formula  space group  system  functional  remark  result
tetragonal intermetallic Zr2Al  I4/mcm  r2SCAN-relaxed structure  r²SCAN  -  ballistic conductance per unit area across the (001) plane 0.640 ×10¹⁵ S/m²; ballistic conductance per unit area across the (100) plane 0.496 ×10¹⁵ S/m²; ballistic conductance per unit area across the (110) plane 0.501 ×10¹⁵ S/m²; ballistic conductance per unit area across the (101) plane 0.650 ×10¹⁵ S/m²; ballistic conductance per unit area across the (111) plane 0.622 ×10¹⁵ S/m²
cubic intermetallic ScNi2Ga  Fm-3m  r2SCAN-relaxed structure  GGA-PBEsol  -  ballistic conductance per unit area across the (001) plane 0.764 ×10¹⁵ S/m²; ballistic conductance per unit area across the (110) plane 0.868 ×10¹⁵ S/m²; ballistic conductance per unit area across the (111) plane 0.937 ×10¹⁵ S/m²
cubic scandium ruthenium germanide Sc4Ru7Ge6  Im-3m  r2SCAN-relaxed structure  GGA-PBEsol  -  ballistic conductance per unit area across the (001) plane 0.316 ×10¹⁵ S/m²; ballistic conductance per unit area across the (110) plane 0.318 ×10¹⁵ S/m²; ballistic conductance per unit area across the (111) plane 0.322 ×10¹⁵ S/m²
orthorhombic intermetallic CaSn  Cmcm  r2SCAN-optimized geometry with lattice parameters c < a < b  r2SCAN with spin–orbit coupling  -  ballistic conductance per unit area across the (001) plane 0.270 ×10¹⁵ S/m²; ballistic conductance per unit area across the (100) plane 0.226 ×10¹⁵ S/m²; ballistic conductance per unit area across the (010) plane 0.179 ×10¹⁵ S/m²; ballistic conductance per unit area across the (110) plane 0.230 ×10¹⁵ S/m²; ballistic conductance per unit area across the (101) plane 0.263 ×10¹⁵ S/m²; ballistic conductance per unit area across the (011) plane 0.260 ×10¹⁵ S/m²
orthorhombic iron aluminum silicide Fe3Al2Si4  Cmcm  r2SCAN-relaxed structure, a < c < b  LAK  -  ballistic conductance per unit area across the (111) plane 0.484 ×10¹⁵ S/m²
ScPdSi  Pnma  r2SCAN structure, axes b < a < c  GGA-PBEsol  -  ballistic conductance per unit area across the (001) plane 0.300 ×10¹⁵ S/m²; ballistic conductance per unit area across the (100) plane 0.318 ×10¹⁵ S/m²; ballistic conductance per unit area across the (010) plane 0.607 ×10¹⁵ S/m²; ballistic conductance per unit area across the (110) plane 0.533 ×10¹⁵ S/m²; ballistic conductance per unit area across the (101) plane 0.327 ×10¹⁵ S/m²; ballistic conductance per unit area across the (011) plane 0.554 ×10¹⁵ S/m²
fluorite-type LaH2  Fm-3m  r2SCAN structure  HSE06  -  ballistic conductance per unit area across the (001) plane 0.405 ×10¹⁵ S/m²; ballistic conductance per unit area across the (110) plane 0.424 ×10¹⁵ S/m²; ballistic conductance per unit area across the (111) plane 0.449 ×10¹⁵ S/m²
antiperovskite Ca3AuN  -  r2SCAN-relaxed structure  LAK  -  ballistic conductance per unit area across the (001) plane 0.320 ×10¹⁵ S/m²; ballistic conductance per unit area across the (110) plane 0.377 ×10¹⁵ S/m²; ballistic conductance per unit area across the (111) plane 0.407 ×10¹⁵ S/m²
orthorhombic strontium iridium boride SrIr2B2  Fddd  r2SCAN-optimized geometry with lattice parameters a < b < c  LAK  -  ballistic conductance per unit area across the (111) plane 0.177 ×10¹⁵ S/m²
Ta4N5  I4/m  r2SCAN structure  r²SCAN  -  ballistic conductance per unit area across the (001) plane 0.749 ×10¹⁵ S/m²; ballistic conductance per unit area across the (100) plane 0.244 ×10¹⁵ S/m²; ballistic conductance per unit area across the (110) plane 0.254 ×10¹⁵ S/m²; ballistic conductance per unit area across the (101) plane 0.681 ×10¹⁵ S/m²; ballistic conductance per unit area across the (111) plane 0.630 ×10¹⁵ S/m²
orthorhombic intermetallic Sr2Pt2Cd  Immm  r2SCAN-optimized geometry with lattice parameters a < b < c  r2SCAN with spin–orbit coupling  -  ballistic conductance per unit area across the (111) plane 0.487 ×10¹⁵ S/m²
tetragonal intermetallic YAu2  I4/mmm  -  r2SCAN with spin–orbit coupling  not checked against measurements  ballistic conductance per unit area across the (001) plane 0.468 ×10¹⁵ S/m²; ballistic conductance per unit area across the (100) plane 0.432 ×10¹⁵ S/m²; ballistic conductance per unit area across the (110) plane 0.447 ×10¹⁵ S/m²; ballistic conductance per unit area across the (101) plane 0.450 ×10¹⁵ S/m²; ballistic conductance per unit area across the (111) plane 0.454 ×10¹⁵ S/m²; average Sharvin conductance per unit area over all plane orientations 0.462 ×10¹⁵ S/m²